First-principles data

SCAN predicts that the hafnium aluminum selenide HfAlSe (space group P4/nmm) has a calculated band gap of 0.00 eV.
DD-r2SCANH predicts that Ag3CuCl4 (space group I-42m) (+3.6% biaxial strain in the (100) plane) has a calculated band gap of 3.06 eV.